{"formula": "Sc₃Al", "sg": "#221", "xc": "DFT (PBEsol)", "remark": "doubtful: two programs disagree under PBEsol", "electron-phonon coupling constant λ": 0.437}
{"formula": "SrCu₂F₆", "sg": "#162", "xc": "PET-OMat-S (machine-learned potential)", "remark": "without LO-TO splitting", "top optical phonon [cm⁻¹]": 409}
{"formula": "Ga2TaAsO8", "sg": "Cmmm", "case": "-3.6% biaxial strain in the (010) plane", "xc": "DFT (r2SCAN)", "lowest optical phonon at the zone centre (negative if imaginary) [cm⁻¹]": -112.2, "mean electronic relative permittivity": 4.282, "long-wavelength refractive index (mean over directions)": 2.069}
{"formula": "Al₂Cu₂S₂TeSe", "sg": "#8", "xc": "r2SCAN+SOC", "energy of formation [eV per atom]": -0.59}
{"formula": "Au3Sn6BiSb2", "sg": "C2/m", "xc": "DFT (r2SCAN)", "density of states within about 0.4 eV of the Fermi level [states/eV per atom]": 0.436}
{"formula": "LaScCu₂", "sg": "#123", "xc": "WC", "resistivity times mean free path, ρλ (in the basal plane) [10⁻¹⁶ Ω m²]": 8.870, "resistivity times mean free path, ρλ (along c) [10⁻¹⁶ Ω m²]": 12.69}
{"formula": "Sr2OS", "sg": "R-3m", "xc": "DFT (PBEsol)", "computed band gap [eV]": 2.22}
{"formula": "Hg₄STe₃", "sg": "#160", "xc": "BLYP", "remark": "doubtful: it includes the strain energy of another functional's geometry", "energy of formation [eV per atom]": 0.04}
{"formula": "Sc3C2", "sg": "R-3m", "xc": "hybrid DFT (HSE06)", "computed band gap [eV]": 0.00}
{"formula": "TaNb₂IrNi₂", "sg": "#139", "xc": "SOGGA", "volume [Å³ per atom]": 14.4}
{"formula": "HfSe₂", "sg": "#62", "xc": "DFT (PBEsol)", "lowest optical phonon at the zone centre (negative if imaginary) [cm⁻¹]": 33.23}
{"formula": "Ba₂Ni₂In", "sg": "#166", "case": "P = 4 GPa", "xc": "DFT (PBEsol)", "lowest optical phonon at the zone centre (negative if imaginary) [cm⁻¹]": 31.39}
{"formula": "Zr2PtS6", "sg": "P-3m1", "case": "+3% uniaxial strain along [1-100]", "xc": "rVV10", "remark": "without LO-TO splitting", "top optical phonon [cm⁻¹]": 329}
{"formula": "LaAg₅", "sg": "#216", "xc": "DFT (r2SCAN)", "energy of formation [eV per atom]": -0.19}
{"formula": "FeC₂", "sg": "#65", "case": "keeping the FeB₂ lattice", "xc": "PBEsol+DMFT", "computed band gap [eV]": 0.00}
{"formula": "AlCl3", "sg": "R-3", "case": "at 1.5 GPa", "xc": "DD-RSH-CAM", "computed smallest direct gap [eV]": 8.848}